DFT results

formula & system & theory & remark & result \\
\hline
Si(100)-(2×1) with two H per dimer, one on each dimer atom & reaction Hf(MeCp)2Me(OMe) → Hf(MeCp)2(OMe)* + Me* (opening one of the surface's Si-Si bonds; Hf(MeCp)2Me(OMe) = methoxo(methyl)bis(methylcyclopentadienyl)hafnium), 1.18 nm² cell & rev-vdW-DF2//r2SCAN+rVV10 & r2SCAN+rVV10 missed its lab check on barriers; from a constrained structure, not a true saddle & activation barrier (from the adsorbed state) 1.32 eV; transition-state energy (relative to the separated reactants) 0.66 eV \\
clean tungsten (110) surface & reaction MoOCl4 → MoOCl3* + Cl* (dissociative adsorption), 1.13 nm² cell & r2SCAN+rVV10 & this method missed its lab check on barriers; no saddle was found & activation barrier (from the start of the path) 0.00 eV \\
Si$_{0.5}$Ge$_{0.5}$(100)-(2×1), with one F on each dimer atom & etch step (*Ge)(*Si)SiF2 + H(g) → (*Si)SiHF2 + *Ge• (H• breaking the Si-Ge back bond, from the Si side; once the site has reacted with 1 F2), at a site where one Si atom starts bonded to F at 1.59, F at 1.59, Si at 2.34, Ge at 2.38 Å, 1.22 nm² cell & r2SCAN+rVV10 & this method missed its lab check on barriers; no saddle was found; one random arrangement of the alloy; semilocal DFT tends to lower or remove radicals' barriers & activation barrier (from the start of the path) 0.00 eV \\
TiN(111) slab with NH groups filling all the positions that would continue the N sublattice & reaction N-H* + MoCl5 → N-MoCl4* + HCl, 0.93 nm² cell & RPBE//r2SCAN+rVV10 & r2SCAN+rVV10 missed its lab check on barriers; a lower path may exist; crowded by its periodic images; the adsorbed molecule is an ion & activation barrier (from the adsorbed state) 1.70 eV \\